formula, system, theory, mean bond length of O [Å]
tetragonal (P42/nmc) ZrO2 with Lu on 6.25% of the cation sites and compensating vacancies on 1.56% of the O sites, "clamped to the polar phase's (001) plane at 0% biaxial strain, in its own lowest orientation, one quasi-random Zr30Lu2O63 cell", r²SCAN+rVV10, 2.156